Calculated properties

Compound & Space group & Method & Unscreened plasma energy of free electrons [eV] & Least unscreened plasma energy over polarisations [eV] & Lowest plasmon [eV] & Plasmonic quality −ε1/ε2 at 633 nm & Sunlight absorbed by an opaque piece [%] & Daylight through a 10 nm film [%] \\
\hline
ErPdSn & P$\bar{6}$2m & DFT-r2SCAN & 3.22 & 2.69 & 14.23 & 0.12 & 47 & 29 \\